Ac4PoTe5 (Pmc2_1), start: r²SCAN by GW (G0W0@r2SCAN) => theoretical E_gap 1.21 eV